First-principles data

Ga2La2Ru (#12) was studied in DFT-r2SCAN, where its stiffness matrix element C46 equals 10.3 GPa.